First-principles data

[r²SCAN+rVV10] CH2N6O2 (space group P-1): closest H–N contact distance = 1.01 Å, shortest N–N distance = 1.12 Å, closest O–N contact distance = 1.24 Å, closest C–N contact distance = 1.31 Å
[r²SCAN+rVV10] Br6 Ce1 Tl1 (space group R-3): closest Ce–Br contact distance = 2.80 Å, closest Tl–Br contact distance = 2.90 Å